First-principles data

Compound	Symmetry	System	Method	Remark	Result
Au3 In1	Pmmn, #59	(100) surface, 7.1 Å slab	PW91	doubtful: it includes the strain energy of another functional's geometry	surface energy σ 0.47 J m⁻²
Cu1 Li1 O2	C2/m, #12	(100) surface, 5.0 Å slab	PBE+U	doubtful: it includes the strain energy of another functional's geometry	surface energy σ 0.10 J m⁻²
Sc3InN4	P4/mmm	O substituting for N (next to 6 Sc), 1 in 16	PBE	-	substitution energy -2.81 eV
L10 NiZn	P4/mmm, #123	(110) surface, 11.5 Å slab	PBEsol	-	E_vac − E_F 4.60 eV
Pt5 Rh3	I4/mmm, #139	V_Rh⁰ defect (next to 10 Pt and 2 Rh), biaxially strained by -0.5% in the (001) plane, supercell of 32 atoms, rhodium-rich	PET-OMAD-S (machine-learned potential)	-	E_f 1.03 eV
ordered Hf₀.₅Zr₀.₅O₂	P4̄m2, #115	V_Hf⁰ defect, supercell size: 24 atoms, reference: pure elements	MACE-MPA-0+D3(BJ) (machine-learned potential)	-	E_f 16.47 eV
Bi2 Fe1 O6 Sc1	R3, #146	-	r2SCAN+rVV10	not the ground state	largest local spin magnetic moment μ_spin 3.856 μB
Al12 Nb1 Ta2 Ti1	Pmmm, #47	Al_Ta⁰ defect, supercell size: 32 atoms, reference: pure elements	AM05	doubtful: it includes the strain energy of another functional's geometry	E_f 2.14 eV